{"compound": "reaction Mo(CH2CHCH2)Cp(CO)2* → Mo(CH2CHCH2)Cp(CO)* + CO* on Mo(110) precovered with 1.7 CH2CHCH2 per nm²", "system": "cell cross-section 1.75 nm^2", "method": "harmonic transition-state theory on r2SCAN+rVV10//rev-vdW-DF2", "remark": "the same calculation in rev-vdW-DF2 missed its lab check on clean surfaces' barriers; may be too fast, as any rise to the separated fragments isn't counted", "log10 of the reaction probability per collision from the gas (300 °C, if the layer doesn't block it)": 0.0}
{"compound": "reaction Ru(cymene)(chd)* → Ru(cyclo[CH2CHCHCHCHCH])(cymene)* + H* on Ru(0001) precovered with 0.6 cymene per nm²", "system": "1.59 nm² cell, chd: 1,3-cyclohexadiene, cymene: p-cymene", "method": "harmonic transition-state theory on rev-vdW-DF2", "remark": "this method missed its lab check on clean surfaces' barriers; any barrier to entering the layer is left out; may be too fast, as any rise to the separated fragments isn't counted", "log10 of the reaction probability per collision from the gas (300 °C, if the layer doesn't block it)": 0.0}
{"compound": "the reaction NH3* → NH2* + H* on Rh(111) precovered with 1.3 acac per nm²", "system": "1.57 nm² cell, acac: acetylacetonate", "method": "harmonic transition-state theory on RPBE//rev-vdW-DF2", "remark": "any barrier to entering the layer is left out", "log10 of the reaction probability per collision from the gas (300 °C, if the layer doesn't block it)": -9.3}